DFT results

formula, space group, system, method, mean atomic volume [Å3/atom]
ZrAl, P4/mmm, -, vdW-DF-C09, 19.0
AgS, C2/c, biaxially strained by -2.4% in the (001) plane, DFT-PBEsol, 18.6